gaseous CuH(acac), name: (acetylacetonato)hydridocopper by ωB97M-V//ωB97X-D3(BJ) (remark: not checked against measurements; the double hybrid and the other functionals disagree) -> vertical electron affinity 1.43 eV, AEA 1.95 eV, E(neutral) − E(anion) at the anion's equilibrium geometry 2.55 eV
the gas-phase reaction Al(CH3CH(CH2)CH3)I2 → AlHI2 + CH3C(CH2)CH3 by RPBE//PBE0-D3(BJ) (remark: the same calculation in ωB97M-V missed its lab check) -> molar reaction enthalpy at 298 K 77.4 kJ mol⁻¹
low-density amorphous InGaZnO4 (5.24 g/cm³), Zn atom (bonded to 4 O; 3.69 Å from the defect) at an O vacancy (charge 0; the missing O was bonded to 1 Ga and 2 Zn; nearest metals Ga at 1.4 Å, Zn at 1.6 Å, Zn at 2.4 Å, Zn at 3.2 Å and In at 3.5 Å) by LAK on r2SCAN geometries (remark: such values missed their lab check; a learned potential made the glass) -> C_Q (e²qQ/h) of ⁶⁷Zn -25.5 MHz
Ge–Si bond oxidation by H2O2 in aqueous solution for the Ge(OSiH3)2(SiH3)-SiH3 cluster model of SiGe beneath its native oxide, 3 extra explicit H2O, [etchant] = 1 M, multistep oxidation, not the lowest path found by LC-ωPBE-D3(BJ)/SMD//B3LYP-D4 (remark: this method missed its lab check; ωB97M-V's barriers for Ge and SiGe are far above those from measured etch rates) -> Gibbs energy of activation at 25 °C taken as the largest increase from the reactants or any preceding minimum 135.9 kJ mol⁻¹
Si–O bond cleavage in Si(OSiH3)F2-OSiH3 (a cluster model of SiO2) by OH⁻ in aqueous solution, explicit solvation by 3 further H2O, 1 mol dm⁻³ etchant, by an associative mechanism by ωB97M-V/C-PCM//B3LYP-D4 (remark: this method missed its lab check) -> Gibbs energy of activation at 25 °C taken as the largest increase from the reactants or any preceding minimum 63.2 kJ mol⁻¹, log10 of the Eyring rate constant per bond (s⁻¹) at 25 °C and 1 M etchant 1.7
Si(100)-(2×1) with the dangling bond of each dimer atom saturated by H, band of the twist of CH2 bonded to C and N (one mode per cell) at the reacting site after the step Si-H* + Hf(NEtMe)4 → Si-NEtMe* + HfH(NEtMe)3, A_cell = 1.2 nm² by r2SCAN+rVV10 (remark: the product may have lower forms) -> harmonic wavenumber 1336 cm-1
Cu at the Ru(0001)/TiN(111) coincidence interface with Ti-terminated TiN, A = 1.01 nm² per solute, coincidence lattice of 16:13 surface meshes, azimuthal rotation 13.9°, TiN strained by 0.3% and 0.3% by RPBE (remark: the same calculation in r2SCAN missed its lab check; an idealized interface, with no sites tried inside the TiN; the conductor would break within itself first) -> effect of solute on work of separation, per solute atom, Rice-Wang (positive = cohesion-enhancing, negative = embrittling), TiN-side fracture surface carrying the solute -0.41 eV
HfCl4 adsorbed on hydroxylated α-Al2O3(0001), with 15.3 bridging OH per nm², coverage 0.73 per nm², intact by rev-vdW-DF2//r2SCAN+rVV10 (remark: not checked against measurements) -> binding energy to the surface (negative if bound) -2.36 eV
MeOH adsorbed on amorphous SiO2 with 4.1 OH per nm², molecular adsorption, coverage 0.69 nm⁻² by ωB97M-V//r2SCAN+rVV10 (remark: the same calculation in r2SCAN+rVV10 missed its lab check; one small patch, and a learned potential made the glass; the surface is metastable, as it has a lower form) -> binding energy to the surface (negative if bound) -0.85 eV
stepped silicon (001)-(2×1) surface, nonrebonded SB edge structure, all other surface sites capped by H, reaction Br* + H* → HBr(g) (recombinative desorption) at two neighbouring atoms of a step's edge (Ge-Br and Ge-H), lateral cell area of 4.73 nm² by transition-state theory on RPBE//r2SCAN+rVV10 (remark: r2SCAN+rVV10 missed its lab check on barriers; a spin crossing wasn't calculated; a state with two lone dangling bonds may have a lower, spin-polarized form; the products lie above the transition state; the saddle may be that of another motion) -> log10(k/s⁻¹) at 400 °C 0.0, log10(k/s⁻¹) at 600 °C 3.1, log10(k/s⁻¹) at 800 °C 5.0, log10(k/s⁻¹) at 1000 °C 6.3
adlayer of acac on Sc/Si-terminated ScSi(010) (axes c < a < b), 1.6 nm² cell, acac: acetylacetonate by optB88-vdW//rev-vdW-DF2 (remark: not checked against measurements; the program warned about an electronic state) -> average formation energy per adsorbate at a coverage of 3.8 nm⁻², relative to gas-phase CH4, H2O and H2 2.19 eV
formation of HI* and Al* from AlI* and H* on the Al-terminated Al3Ti (110) facet by harmonic transition-state theory on RPBE//rev-vdW-DF2 (remark: only an estimate, as no saddle converged) -> log10(k_f/s⁻¹) at 200 °C, per site at unit coverages -7.6, log10(k_f/s⁻¹) at 300 °C, per site at unit coverages -3.9, log10(k_f/s⁻¹) at 400 °C, per site at unit coverages -1.3, log10 k_b (s⁻¹ per site, unit coverages) at 300 °C 7.8